Simulation summary

TiPd2Cu (space group Pmmn, no. 59), (001) surface plane | r2SCAN | surface formation energy: 1.6 J/m2
Ta8Rh (space group R-3, no. 148), (3-1-21) surface plane | r2SCAN | work function: 3.8 eV